Calculated properties

Calculations on MoO2Cl2 adsorbed on a full inhibitor layer of acetylacetone (enol) (bound by Hacac + OH* → C5H7O2* + H2O; 3.0 per nm²) on hydroxylated monoclinic ZrO₂ (1̄11) surface with a bridging OH density of 4.5 nm⁻² (1.33 nm² supercell) with r2SCAN+rVV10 yield a shortest distance from the molecule's O to the surface's Zr of 2.39 Å, a shortest distance from the molecule's Mo to the surface's O of 2.10 Å, a height of the precursor's Mo above the undisturbed layer's top heavy atom of -1.8 Å and a net Bader charge of the adsorbed molecule of -0.21 e.